r²SCAN+rVV10 run on NH₂/H-terminated AlN(10-10) (one NH₂ on each top-layer Al, one H on each top-layer N), surface Al atom (bonded to 4 N; 1.7 Å below the surface's top heavy atom; one of 6 alike) finished: d_min(Al–N) = 1.83 Å, maximum Al–N bond length = 1.90 Å